hafnium zirconium oxide (Hf3ZrO8) (space group Pmm2, no. 25), at p = 4 GPa | PBEsol | longest Hf–X distance (X = first-shell neighbor): 2.063 Å | relative volume change: -1.945 %
hafnium zirconium carbide (Hf3ZrC4) (space group Cmmm, no. 65), -1.5% axial strain in the [100] direction | PBEsol | longest Hf–X distance (X = first-shell neighbor): 2.316 Å | mean ε_trans: 0.328 %